Compound & System & Theory & Remark & log10 of the rate constant from the adsorbed state in s⁻¹ at 250 °C \\
\hline
a-HfO2 with an OH site density of 6.7 sites/nm² & reaction [C6H6N]* + ZrCl4 → Cl* + [C6H6N]ZrCl3 at a full inhibitor layer of aniline (bound by aniline + OH* → C6H6N* + H2O; 4.2 per nm²), less one molecule per cell,, 1.19 nm² supercell, gas pressure 10 Pa & transition-state theory on optB88-vdW//r2SCAN+rVV10 & not checked against measurements; from a constrained structure, not a true saddle; one patch of a glass that a learned potential made; the constraint may raise the top; the products lie above the transition state; with estimated vibrations & 0.7 \\